Calculated properties

compound, case, theory, remark, "trap energy ET − EV for the +1/0 transition, with respect to the a-InGaZn4O7 valence band [eV]"
regular O atom (as a self-trapping site) near the interface of amorphous Al2O3 on amorphous InGaZn4O7, "mixed In/Zn coordination (1 In, 2 Zn), 5.6 Å inside a-InGaZn4O7 from interface 1", HISS, one site in one model; the glass itself may hold the carrier; the same calculation in HSE06 missed its lab check, 0.32